Simulation summary

bare C54-TiSi2(001) versus amorphous SiO2 with 4.1 OH per nm², initial uptake of tricarbonyl(trimethylenemethane)ruthenium after the inhibitor butylphosphonic acid (100 Pa; a layer with a one-molecule gap in each cell wherever it stays), precursor at 10 Pa
functional: transition-state theory on optB88-vdW//r²SCAN+rVV10 (no better than guessing on published processes)
remark: r2SCAN+rVV10 missed its lab check on sticking probabilities; first steps on ideal surfaces, not a film's selectivity; one patch of a glass that a learned potential made; the reference surface relaxed to a lower form; the slab has a lower form; this approach missed its lab check on selectivity; uptake on SiO2 may be too high; uptake on TiSi2(001) is rough
log10 of the uptake rate on TiSi2(001) over that on SiO2 at 150 °C: -2.3
log10 of the uptake rate on TiSi2(001) over that on SiO2 at 250 °C: -1.9